Simulation summary

Crystal	Space group	Case	Theory	Remark	Enthalpy of formation [eV/atom]
Bi2Te3-type indium(III) telluride	-	isolated sheet, 1 layer	DFT-PBE	doubtful: it includes the strain energy of another functional's geometry	-0.23
Ca4SnPbO8	P2/m	-	DFT-PBE	-	-2.32